DFT results

- Ta at the coincidence-site interface formed by Ru(0001) and wurtzite-type AlN(000-1) with N termination, most open Ru site substituted (one solute per 0.76 nm²), 4:3 commensurate cells, misorientation 30°, AlN strains 0.5% and 0.5%: r2SCAN (remark: not checked against measurements; an idealized interface, with no sites tried inside the AlN) ΔE_seg (bulk Ru substitutional reference, negative = exothermic segregation) -1.47 eV
- Au segregated to the coincidence interface between Ru(0001) and O-terminated alpha-quartz SiO2(0001), one impurity atom per 0.82 nm², near-coincidence match of 13:4 surface cells, in-plane rotation 13.9°, misfit accommodated by straining SiO2 -0.9% and -0.9%: PBEsol (remark: not checked against measurements; an idealized interface, with no sites tried inside the SiO2) min E_seg vs. substitutional solute in bulk Ru (E_seg < 0: segregation favored) -1.05 eV
- Zr at the Ru(0001)/Si-terminated 3C-SiC(111) coincidence interface, one impurity atom per 0.76 nm², near-coincidence match of 4:3 surface cells, in-plane rotation 30°, misfit accommodated by straining SiC 1.4% and 1.4%: RPBE (remark: not checked against measurements; an idealized interface, with no sites tried inside the SiC) min E_seg vs. substitutional solute in bulk Ru (E_seg < 0: segregation favored) -1.52 eV
- hcp Ru (10-13)[1-210] symmetric tilt grain boundary containing F, most energetically favourable interstice, solute density of one atom per 0.67 nm²: r2SCAN (remark: this method missed its lab check) ΔE_seg (bulk Ru substitutional reference, negative = exothermic segregation) -0.28 eV
- Mn solute at the coincidence interface between Ru(0001) and Ti(0001), on the most compressed Ru site, 1 solute/1.01 nm², 16:13 surface cells, twisted by 13.9°, Ti strained by 2.2% and 2.2% in plane: r2SCAN (remark: not checked against measurements; an idealized interface, with no sites tried inside the Ti) ΔE_seg (bulk Ru substitutional reference, negative = exothermic segregation) -0.13 eV
- Ag at the coincidence interface of Ru(0001) with N-terminated TiN(111), substituting on the most open Ru site, one solute atom per 1.01 nm², matched at 16:13 surface cells, rotated by 13.9°, TiN strained by 0.3% and 0.3%: r2SCAN (remark: not checked against measurements; an idealized interface, with no sites tried inside the TiN) ΔE_seg (bulk Ru substitutional reference, negative = exothermic segregation) -0.38 eV